- tetragonal cadmium aluminum oxide (CdAl2O4) in I-4, at 4 gigapascals: PBE0@PBE calculated band gap 5.27 eV
- tetragonal barium lithium tin selenide (BaLi2SnSe4) in I-42m: PBE lattice constant a 7.163 Å, lattice constant c 8.693 Å, density 4.362 g/cm³, mean distance to the nearest neighbour 2.684 Å [measured: a = 7.12, c = 8.45 Å (tetragonal)]
- trigonal Ge2Si3C5 in P3m1: PBE lattice constant a 3.159 Å, lattice constant c 12.94 Å, density 4.300 g/cm³, mean distance to the nearest neighbour 1.919 Å, shortest distance from Ge to its first shell of neighbours 1.951 Å, longest distance from Ge to its first shell of neighbours 2.010 Å
- HfZrSe2Te2, freestanding sheet: PBE lattice constant a 3.829 Å, lattice constant b 6.732 Å, mean distance to the nearest neighbour 2.764 Å, height between the outermost atoms 3.743 Å, shortest distance from Te to its first shell of neighbours 2.905 Å, longest distance from Te to its first shell of neighbours 2.911 Å
- hexagonal rubidium silver telluride (Rb5AgTe3) in P-62m, at 4 gigapascals: HSE06@PBE calculated smallest direct gap 1.731 eV
- molybdenum tin selenide (MoSnSe4), freestanding sheet: HSE03 calculated band gap 0.00 eV
- tetragonal K2GeSnBr6 in P4/m, at 4 gigapascals: LDA volume 28.3 Å³ per atom
- monoclinic hafnium zirconium tin sulfide (HfZr2SnS8) in C2/m, under biaxial strain of +1.5% in the (001) plane: PET-OMAD-S+D3(BJ) (machine-learned potential) volume 21.9 Å³ per atom
- rhombohedral cadmium tin oxide (CdSnO3) in R32, under biaxial strain of +3% in the (11-20) plane: PBE+D3 energy relative to the unstrained cell 12.84 meV/atom, mean in-plane stress, positive in tension 4.855 GPa
- trigonal Cd3Zn3S5Se in P3m1: HSE06@PBE calculated band gap 2.17 eV
- orthorhombic cobalt chromium fluoride (CoCrF5) in Cmcm: PBE+U volume 13.2 Å³ per atom
- cubic iridium indium tin oxide (IrIn6Sn2O8) in Fm-3m: SevenNet-0 (machine-learned potential) volume 16.7 Å³ per atom
- trigonal Ga2AlP2Sb in P3m1: PBEsol density 4.236 g/cm³, mean distance to the nearest neighbour 2.401 Å, lattice constant a 4.006 Å, lattice constant c 9.875 Å, mean distance from the Sb site to its 4 nearest neighbours 2.573 Å
- tetragonal strontium niobium hafnium oxide (Sr2NbHfO6) in P4/mmm: TPSS density of states within about 0.2 eV of the Fermi level 0.226 states/eV per atom
- cubic TiNbCu4 intermetallic in F-43m, under biaxial strain of +2% in the (001) plane: SevenNet-0 (machine-learned potential) volume 13.6 Å³ per atom
- trigonal Ga3AlN3Sb in P3m1: MACE-MPA-0 (machine-learned potential) (remark: doubtful: it relaxed to a cell whose proportions differ from the given one's by over 8%; without LO-TO splitting) top optical phonon 596 cm⁻¹